Simulation summary

At the r2SCAN+D4 level, P2Te3 (R-3m) shows a shear modulus of 23 GPa and a Young's modulus of 57 GPa. According to r2SCAN+rVV10, bismuth scandium oxide (R3c) has a shear modulus of 44 GPa and a Young's modulus of 116 GPa. At the r2SCAN+rVV10 level, TaLiTeO6 (R3) shows a shear modulus of 110 GPa and a Young's modulus of 256 GPa. According to r2SCAN+U, the radium nickel sulfide RaNiS2 (Cmcm) has a shear modulus of 24 GPa and a Young's modulus of 61 GPa. At the r²SCAN level, ZnSrOTe (P6_3mc) shows a shear modulus of 27 GPa and a Young's modulus of 69 GPa. At the r2SCAN+rVV10 level, Cu2SiS3 (Cmc2_1) shows a shear modulus of 40 GPa and a Young's modulus of 104 GPa. According to r2SCAN+U, SrMgV(PO4)2 (P-1) has a shear modulus of 42 GPa and a Young's modulus of 107 GPa. According to r²SCAN, GdNiAl (P-62m) has a shear modulus of 38 GPa and a Young's modulus of 100 GPa. According to r²SCAN, ZrTa4N (I4/mmm) has a shear modulus of 84 GPa and a Young's modulus of 223 GPa. According to r2SCAN+rVV10, NaRhBi intermetallic (Pnma) has a shear modulus of 20 GPa and a Young's modulus of 56 GPa. At the r²SCAN level, the magnesium zinc oxide Mg2ZnO3 (Cmc2_1) shows a shear modulus of 47 GPa and a Young's modulus of 127 GPa. According to PBEsol, La3SbSe2 (Immm) has a shear modulus of 35 GPa and a Young's modulus of 90 GPa.